DFT results

When the band of the symmetric As-H stretch of AsH2 bonded to Si (one mode per cell) at the reacting site after the step AsH3(g) → AsH2* + H* (at the two atoms of one dimer (bare Si and bare Si)) on 2×1 reconstruction of clean Si0.75Ge0.25(001) (A_cell = 2.4 nm²) is calculated with r2SCAN+rVV10 (remark: not checked against measurements; the product may have lower forms), the infrared intensity (per cell, field normal to the surface) is 0.3 km/mol.
We ran r2SCAN-D4/SMD//B3LYP-D4 on the formation of SnF(OH) and Sn(OH)2 from HF and Sn(OH)(OSnOH) in aqueous solution (undissociated solutes at 1 mol L⁻¹ in pure water, no explicit solvent molecules) (remark: checked against only a few measurements; the continuum hydrates HF too weakly) and found that its Gibbs energy of reaction at 25 °C is -55.1 kJ/mol.
We ran r2SCAN on F at the O position next to F at the O position in bromellite (BeO) (charge -2, atom: Be with 2 O at 1.74 to 1.83 Å, 2 Be at 2.05 to 2.20 Å and 1 F at 2.12 Å, 1.2 Å from the defect) (remark: leaves out electrons in basins with no nucleus) and found that its Bader charge of Be (ground state) is 1.56 e and its change in the Bader charge of Be (from the perfect crystal) is -0.16 e.
When Zn at the Ga position next to Fe at the Ga position in wurtzite GaN [P63mc] (charge -1, spin 5/2, about Cs symmetry, nucleus: Ga with 4 N at 1.94 to 1.95 Å, 3.19 Å from the atom with the most spin, mean of 2 alike, the lower in isotropic coupling's size of 2 such) is calculated with PBEsol on HSE06 geometries (remark: the isotropic part lacks core polarization), the isotropic ⁶⁹Ga hyperfine coupling a is 9.69 MHz and the axial ⁶⁹Ga hyperfine coupling b (A∥ = a + 2b) is 1.05 MHz.
When the aqueous oxidation of the Si-Ge bond of Si(OH)3-GeH3 (a cluster model of SiGe) by H2O2 with HF (3 further explicit waters, etchant at 1 mol/L, its parts already together, multistep oxidation) is calculated with B3LYP-D4/C-PCM (remark: this method missed its lab check; ωB97M-V's barriers for Ge and SiGe are far above those from measured etch rates), the Gibbs energy rise at 25 °C (between the two points that set ωB97M-V's barrier) is 78.0 kJ/mol.
We ran r2SCAN+rVV10 on a 3-atom Rh cluster on hydroxylated monoclinic HfO2(-111), with 2.3 terminal OH and 2.3 bridging OH per nm² (lowest total energy among the structures sampled, no cluster-surface reaction) (remark: this method missed its lab check; may include a change of the surface itself; rests on an intact structure that is metastable against reacting with the surface) and found that its binding energy per atom against isolated adatoms (positive if bound) is 0.40 eV and its energy to detach one atom as an isolated adatom is 0.77 eV.
We ran r2SCAN + one-dimensional multiphonon theory with HSE06 coupling on an Al interstitial in α-Al2O3 [R-3c] (μ_tot(q = +2) = 1 μB, μ_tot(q = +1) = 0 μB) (remark: one charge is never the lowest (negative U); near or past the s-wave limit, so it only shows fast capture; such values missed their lab check badly, and real capture can be far faster) and found that its direct multiphonon capture cross-section at 300 K (electron capture at charge +2) is 3.5e-12 cm².
When the aqueous cleavage of the Si-N bond of Si(OPO(OH)2)(OH)2-NHSiH3 (a cluster model of nitride in phosphoric acid) by HF2⁻ with NH4⁺ (extra explicit H2O: 3, etchant: 1 mol/L, preassociated, mechanism: associative) is calculated with B3LYP-D4/C-PCM (remark: this method missed its lab check; ωB97M-V's Si-N barriers are far below those from measured etch rates), the Gibbs energy rise at 25 °C (between the two points that set ωB97M-V's barrier) is -0.6 kJ/mol.
We ran optB88-vdW on rev-vdW-DF2 geometries on an ordered monolayer of the carboxylic acid C12H25NO2 (R-COOH → RCOO* + ½ H2, R = 11-aminoundecyl) on pristine Rh(111) (remark: this kind of calculation missed its lab check) and found that its packing density with the lowest energy per molecule (out of 4.02, 4.6 and 5.36) is 4.02 molecules/nm².
We ran r2SCAN+rVV10 on the etch step H2O2(g) → H2O (near the surface, with no covalent bond to it) + O (on a further Si and a further Si), with the surface's Si-Si parted (the first reaction of H2O2 near the Si-Ge back bond of (*Ge)2(*GeH)SiH) on H-terminated Si0.5Ge0.5(100)-(2×1) with one H per dimer atom (near the site: one Ge that starts bonded to Si at 2.39, Si at 2.40, Si at 2.44 and Ge at 2.45 Å, 1.22 nm² cell) (remark: this method missed its lab check on barriers; another bond may react more easily; one random arrangement of the alloy) and found that its activation barrier (from the adsorbed state) is 0.70 eV, its transition-state energy (relative to the separated reactants) is 0.39 eV, its reverse barrier is 5.40 eV and its overall barrier (largest rise from any state to a later one) is 0.70 eV.
We ran ωB97X-D3(BJ) on the gas-phase ligand exchange HfHI3 + SiH4 → HfH2I2 + SiH3I and found that its Hf-H distance (new bond in the first product) is 1.83 Å, its Hf-H Mayer bond order (new bond in the first product) is 0.98, its Hirshfeld charge on the Hf in the first product is 0.55 e, its Si-I distance (new bond in the second product) is 2.42 Å, its Si-I Mayer bond order (new bond in the second product) is 1.14 and its Hirshfeld charge on the Si in the second product is 0.28 e.
We ran optB88-vdW//rev-vdW-DF2 on SiClI2* → SiI2* + Cl* on the Mo/Si-terminated (110) surface of tetragonal MoSi2 (remark: not checked against measurements) and found that its reaction energy (each species adsorbed separately) is 0.00 eV.
When the recoil ejection of SiF from the surface of Si(110) with singly terminated top-layer atoms (4.8 per nm² carrying F instead of H, any others keeping H) (single trajectory, recoil energy 9.502 eV, whole SiF group kicked along the outward surface normal, 3 Si–Si bonds to the surface, group's Si atom 1.29 Å below the topmost atom, 1.25 nm² cell, 0 K) is calculated with r2SCAN molecular dynamics, the force pulling the SiF back (at 101.49 fs) is 0.93 eV/Å.
When Ag [Fm-3m] (sheared along [001] on (110), cell otherwise free to relax) is calculated with r2SCAN (remark: past the first instability in r2SCAN), the stiffness of the softest long-wavelength acoustic wave (at 17.5% shear strain) is -3.1 GPa and the stiffness of the softest long-wavelength acoustic wave (at 21% shear strain) is -7.4 GPa.
We ran HSE06 on oxygen vacancy with incorporated chlorine near the interface between amorphous HfO2 and the amorphous SiO2 beneath it (5.5 Å deep in a-HfO2, measured from interface 1) (remark: one site in one model; the glass itself may hold the carrier; includes a wider rearrangement of the stack; its depth differs with its charge; this method missed its lab check) and found that its transition level above valence band of amorphous HfO2 (0/-1) is 5.08 eV.
When a Ga vacancy next to an As antisite on the Ga site in zinc-blende GaAs [F-43m] (μ_tot(q = 0) = 1 μB, μ_tot(q = -1) = 0 μB) is calculated with HSE06 (remark: such values missed their lab check), the effective phonon energy (charge 0, along the 0/-1 configuration coordinate) is 11 meV, the relaxation energy (charge -1, from the geometry of charge 0) is 0.22 eV, the Huang Rhys factor (charge -1, from the geometry of charge 0) is 16, the effective phonon energy (charge -1, along the 0/-1 configuration coordinate) is 14 meV and the emission width at 0 K (electron capture at charge 0) is 0.15 eV.